LDA on r2SCAN+rVV10 geometries gives a free-standing (001) film of 6 cation layers cut from polar orthorhombic (Pca21) ZrO2 (polar axis c, 1×2 cell, with 2 × (OH⁻ added on the positive face and H⁺ added on the negative face), doped with 1 Si for Zr per 53 Å² cell, dopants in the outermost cation layer at the polarization's positive face) (remark: the same calculation in r2SCAN+rVV10 missed its lab check) a Si segregation energy relative to the slab centre (negative if favourable) of -1.141 eV per Si.

PBEsol on r2SCAN+rVV10 geometries predicts that a substrate-free Hf0.5Zr0.5O2 film with a thickness of 6 cation layers, cut parallel to the (001) plane of the polar Pca21 crystal (polar axis c, Hf and Zr in alternate planes, 1×2 cell, with 2 × (OH⁻ added on the positive face and H⁺ added on the negative face), doped with 1 Si for Hf per 53 Å² cell, dopants in the outermost cation layer at the polarization's positive face) (remark: the same calculation in r2SCAN+rVV10 missed its lab check; the doped film is only metastable with the dopants in the middle) has a Si segregation energy relative to the slab centre (negative if favourable) of -1.221 eV per Si.